Within optB86b-vdW, β-gallium monosulfide [P6₃/mmc] is found to have a longitudinal speed of sound of 4.04 km/s, a transverse speed of sound of 2.37 km/s and a Debye temperature of 258 K. As measured, it has a Debye temperature of 215 K (hexagonal).